Calculated properties

1. YPtCu4 [F-43m], neutral Cu-on-Y antisite (CuY), calculated in a cell of 24 atoms: LDA average nearest-neighbor outward relaxation at the defect site -0.066 Å, greatest distance moved by any host atom 0.081 Å
2. BN [P-6m2], neutral N vacancy (site 2 of 2), 36-atom cell: r2SCAN+rVV10 average nearest-neighbor outward relaxation at the defect site -0.082 Å, greatest distance moved by any host atom 0.082 Å
3. ZrNCl [R-3m], neutral N vacancy, 24-atom cell: PBE+D3(BJ) average nearest-neighbor outward relaxation at the defect site 0.024 Å, greatest distance moved by any host atom 0.107 Å
4. Nb5Se4 [I4/m], neutral Nb vacancy (VNb) (7-fold site), calculated in a cell of 27 atoms: PBEsol average nearest-neighbor outward relaxation at the defect site -0.075 Å, greatest distance moved by any host atom 0.146 Å
5. Ta2TiC3 [I4/mmm], neutral Ta vacancy, 30-atom cell: PBEsol average nearest-neighbor outward relaxation at the defect site 0.045 Å, greatest distance moved by any host atom 0.105 Å
6. ordered Mg0.5Cd0.5S0.5Se0.5 [P3m1], neutral Cd vacancy (VCd), calculated in a cell of 36 atoms: r2SCAN average nearest-neighbor outward relaxation at the defect site -0.181 Å, greatest distance moved by any host atom 0.260 Å
7. SnCuPF [P4/mmm], neutral P vacancy, 32-atom cell: PBE average nearest-neighbor outward relaxation at the defect site 0.150 Å, greatest distance moved by any host atom 1.189 Å
8. Ba2ZrSnO6 [Fm-3m], neutral Zr vacancy (VZr), calculated in a cell of 40 atoms: PBE average nearest-neighbor outward relaxation at the defect site 0.103 Å, greatest distance moved by any host atom 0.156 Å
9. Nb4C3N [Fmm2], neutral C vacancy (site 1 of 2), 24-atom cell: PBE average nearest-neighbor outward relaxation at the defect site 0.052 Å, greatest distance moved by any host atom 0.055 Å
10. K2Ga3 [I4/mmm], neutral K vacancy (VK) (16-fold site), calculated in a cell of 30 atoms: r2SCAN average nearest-neighbor outward relaxation at the defect site -0.096 Å, greatest distance moved by any host atom 0.539 Å
11. zinc-blende indium monoantimonide [F-43m], neutral Sb vacancy (VSb), calculated in a cell of 32 atoms: LDA average nearest-neighbor outward relaxation at the defect site -0.450 Å, greatest distance moved by any host atom 0.450 Å
12. TaNbW2Se8 [P-6m2], neutral Se vacancy (site 4 of 4), 36-atom cell: PBE+D3(BJ) average nearest-neighbor outward relaxation at the defect site 0.058 Å, greatest distance moved by any host atom 0.058 Å
13. ordered Ga0.125Al0.875 [Cmmm], neutral Al vacancy (VAl) (next to 11 Al and 1 Ga), calculated in a cell of 32 atoms: PBEsol average nearest-neighbor outward relaxation at the defect site -0.050 Å, greatest distance moved by any host atom 0.092 Å
14. TaMoS3Se [P3m1], neutral Ta vacancy (VTa), calculated in a cell of 24 atoms: rev-vdW-DF2 average nearest-neighbor outward relaxation at the defect site 0.042 Å, greatest distance moved by any host atom 0.076 Å
15. silicon(IV) oxide [P1], neutral Si vacancy (VSi) (site 3 of 4), calculated in a cell of 24 atoms: PBEsol average nearest-neighbor outward relaxation at the defect site -0.093 Å, greatest distance moved by any host atom 0.795 Å
16. Ca2ZnN2 [I4/mmm], neutral Zn vacancy, 25-atom cell: PBEsol average nearest-neighbor outward relaxation at the defect site 0.202 Å, greatest distance moved by any host atom 0.202 Å